Compound & Case & Method & Remark & Closest approach of the molecule's Mo to any surface Si atom [Å] & Closest approach of the molecule's O to any surface Si atom [Å] & Height of the precursor Mo atom above the topmost heavy atom of the undisturbed layer [Å] & Bader net charge of the adsorbate [e] \\
\hline
bare C54 TiSi2(001) surface & MoO2Cl2 adsorbed on a full inhibitor layer of aniline (bound by aniline → C6H6N* + H*; 4.5 per nm²), less one molecule per cell,, supercell area of 1.57 nm² & r²SCAN+rVV10 & a ligand has nearly transferred in the adsorbed state; the slab has a lower form & 2.65 & 1.66 & -3.4 & -1.67 \\